According to r2SCAN meta-GGA, tetragonal Ga4Mg2Nb in I4/mmm has an imaginary dielectric function ε_2 (interband only) at 0.5 eV of 44, an imaginary dielectric function ε_2 (interband only) at 0.75 eV of 38, an imaginary dielectric function ε_2 (interband only) at 1 eV of 26, an imaginary dielectric function ε_2 (interband only) at 1.25 eV of 18, an imaginary dielectric function ε_2 (interband only) at 1.5 eV of 14 and an imaginary dielectric function ε_2 (interband only) at 2 eV of 14.

According to r2SCAN meta-GGA, cubic NV3Zn3 in Fd-3m has an imaginary dielectric function ε_2 (interband only) at 0.5 eV of 57, an imaginary dielectric function ε_2 (interband only) at 0.75 eV of 51, an imaginary dielectric function ε_2 (interband only) at 1 eV of 48, an imaginary dielectric function ε_2 (interband only) at 1.25 eV of 32, an imaginary dielectric function ε_2 (interband only) at 1.5 eV of 29 and an imaginary dielectric function ε_2 (interband only) at 2 eV of 17.

According to r2SCAN meta-GGA, rhombohedral AlPd4SrZn2 in R-3m has an imaginary dielectric function ε_2 (interband only) at 0.5 eV of 59, an imaginary dielectric function ε_2 (interband only) at 0.75 eV of 39, an imaginary dielectric function ε_2 (interband only) at 1 eV of 37, an imaginary dielectric function ε_2 (interband only) at 1.25 eV of 16, an imaginary dielectric function ε_2 (interband only) at 1.5 eV of 12 and an imaginary dielectric function ε_2 (interband only) at 2 eV of 10.

According to r2SCAN meta-GGA, CaAu3Ga in Pa-3 has an imaginary dielectric function ε_2 (interband only) at 0.5 eV of 71, an imaginary dielectric function ε_2 (interband only) at 0.75 eV of 53, an imaginary dielectric function ε_2 (interband only) at 1 eV of 55, an imaginary dielectric function ε_2 (interband only) at 1.25 eV of 53, an imaginary dielectric function ε_2 (interband only) at 1.5 eV of 39 and an imaginary dielectric function ε_2 (interband only) at 2 eV of 22.

According to r2SCAN+rVV10, rhombohedral Ga3SeTe4Y8 in R-3m has an imaginary dielectric function ε_2 (interband only) at 0.5 eV of 45, an imaginary dielectric function ε_2 (interband only) at 0.75 eV of 26, an imaginary dielectric function ε_2 (interband only) at 1 eV of 20, an imaginary dielectric function ε_2 (interband only) at 1.25 eV of 14, an imaginary dielectric function ε_2 (interband only) at 1.5 eV of 11 and an imaginary dielectric function ε_2 (interband only) at 2 eV of 8.4.

According to r2SCAN meta-GGA, orthorhombic InPd3Sr3 in Cmcm has an imaginary dielectric function ε_2 (interband only) at 3 eV of 6.8 and an imaginary dielectric function ε_2 (interband only) at 5 eV of 3.1.

According to r2SCAN meta-GGA, tetragonal Ba2GaZn7 in P-4m2 has an imaginary dielectric function ε_2 (interband only) at 0.5 eV of 63, an imaginary dielectric function ε_2 (interband only) at 0.75 eV of 35, an imaginary dielectric function ε_2 (interband only) at 1 eV of 32, an imaginary dielectric function ε_2 (interband only) at 1.25 eV of 29, an imaginary dielectric function ε_2 (interband only) at 1.5 eV of 30 and an imaginary dielectric function ε_2 (interband only) at 2 eV of 20.

According to r2SCAN meta-GGA, monoclinic CHfZr in C2/m has an imaginary dielectric function ε_2 (interband only) at 0.5 eV of 34, an imaginary dielectric function ε_2 (interband only) at 0.75 eV of 30, an imaginary dielectric function ε_2 (interband only) at 1 eV of 26, an imaginary dielectric function ε_2 (interband only) at 1.25 eV of 16, an imaginary dielectric function ε_2 (interband only) at 1.5 eV of 10 and an imaginary dielectric function ε_2 (interband only) at 2 eV of 13.

At the r2SCAN meta-GGA level, Ba2ScCmO6 in Fm-3m shows an imaginary dielectric function ε_2 (interband only) at 3 eV of 1.3 and an imaginary dielectric function ε_2 (interband only) at 5 eV of 2.1.

At the r2SCAN meta-GGA level, tetragonal CuGe2Ti in P4/nmm shows an imaginary dielectric function ε_2 (interband only) at 0.5 eV of 39, an imaginary dielectric function ε_2 (interband only) at 0.75 eV of 25, an imaginary dielectric function ε_2 (interband only) at 1 eV of 27, an imaginary dielectric function ε_2 (interband only) at 1.25 eV of 35, an imaginary dielectric function ε_2 (interband only) at 1.5 eV of 35 and an imaginary dielectric function ε_2 (interband only) at 2 eV of 26.

At the r2SCAN meta-GGA level, orthorhombic AlNd2Ni2 in Immm shows an imaginary dielectric function ε_2 (interband only) at 3 eV of 12 and an imaginary dielectric function ε_2 (interband only) at 5 eV of 6.8.

At the r2SCAN meta-GGA level, rhombohedral Au2GaY in R-3m shows an imaginary dielectric function ε_2 (interband only) at 3 eV of 9.4 and an imaginary dielectric function ε_2 (interband only) at 5 eV of 8.1.

At the r2SCAN meta-GGA level, TiCr in P63/mmc shows an imaginary dielectric function ε_2 (interband only) at 0.5 eV of 87, an imaginary dielectric function ε_2 (interband only) at 0.75 eV of 66, an imaginary dielectric function ε_2 (interband only) at 1 eV of 49, an imaginary dielectric function ε_2 (interband only) at 1.25 eV of 40, an imaginary dielectric function ε_2 (interband only) at 1.5 eV of 33 and an imaginary dielectric function ε_2 (interband only) at 2 eV of 27.

According to r2SCAN meta-GGA, monoclinic P4SeY5 in C2/m has an imaginary dielectric function ε_2 (interband only) at 0.5 eV of 1.1, an imaginary dielectric function ε_2 (interband only) at 0.75 eV of 0.34, an imaginary dielectric function ε_2 (interband only) at 1 eV of 0.15, an imaginary dielectric function ε_2 (interband only) at 1.25 eV of 0.14, an imaginary dielectric function ε_2 (interband only) at 1.5 eV of 0.27 and an imaginary dielectric function ε_2 (interband only) at 2 eV of 5.6.

At the r2SCAN meta-GGA level, tetragonal AgSn3Sr2Zn4 in P-4m2 shows an imaginary dielectric function ε_2 (interband only) at 3 eV of 17 and an imaginary dielectric function ε_2 (interband only) at 5 eV of 5.4.

At the r2SCAN meta-GGA level, tetragonal Au5Cu4Zn in P4/mmm shows an imaginary dielectric function ε_2 (interband only) at 0.5 eV of 49, an imaginary dielectric function ε_2 (interband only) at 0.75 eV of 19, an imaginary dielectric function ε_2 (interband only) at 1 eV of 6.9, an imaginary dielectric function ε_2 (interband only) at 1.25 eV of 3.4, an imaginary dielectric function ε_2 (interband only) at 1.5 eV of 1.9 and an imaginary dielectric function ε_2 (interband only) at 2 eV of 4.6.